Computed values

r2SCAN+U shifted to the HSE06 gap run on triclinic MnMgB2O5 (P-1) finished: photon energy at which the direct absorption coefficient reaches 1 μm⁻¹ = 6.04 eV, calculated blueshift of the absorption onset from the bandgap = 0.94 eV, photon energy at which the direct absorption coefficient reaches 10 μm⁻¹ = 6.90 eV, optical absorption coefficient for vertical transitions at a wavelength of 589 nm = 0.00 per μm, ideal solar cell efficiency η (thickness L = 0.5 μm, direct absorption) = 0.0 %